compound	system	theory	remark	result
SiO2(101) (α-cristobalite, 4.9 single silanols/nm²)	reaction O-H* + SiH3(NsBu2) → O-SiH2(NsBu2)* + H2 (first ligand exchange; NsBu2 = di-sec-butylamido), 1.63 nm² cell	transition-state theory on HSE06-D3(BJ)//r2SCAN+rVV10 with a ωB97M-V cluster correction	r2SCAN+rVV10 missed its lab check on barriers	log10 of the rate constant of crossing the barrier in s⁻¹ (from the adsorbed state, 100 °C) -9.1; log10 of the rate constant of crossing the barrier in s⁻¹ (from the adsorbed state, 200 °C) -4.6; log10 of the rate constant of crossing the barrier in s⁻¹ (from the adsorbed state, 300 °C) -1.7; log10 of the rate constant of crossing the barrier in s⁻¹ (from the adsorbed state, 400 °C) 0.3
β-Si3N4(0001) with 6.0 OH and 6.0 NH per nm²	etch step (*N)2(*NH)SiF + HF(g) → (*N)(*NH)SiF2 + *NH (HF breaking the Si-N back bond (to *N)), 1.50 nm² cell	transition-state theory on RPBE//r2SCAN+rVV10	r2SCAN+rVV10 missed its lab check on barriers; a higher saddle may lie on the way; the saddle may be that of another motion; the surface is metastable, as it has a lower form	log10 of the rate constant of crossing the barrier in s⁻¹ (from the adsorbed state, 25 °C) -13.1; log10 of the rate constant of crossing the barrier in s⁻¹ (from the adsorbed state, 250 °C) -2.5